Simulation summary

## Ba-Pd-Pt-Au compound Ba₈Pd₂PtAu (space group P2/m)
r2SCAN meta-GGA results
electrons per atom (filled shells, Au 5d): 9.8
band centre from the Fermi level (filled shells, Au 5d): -4.90 eV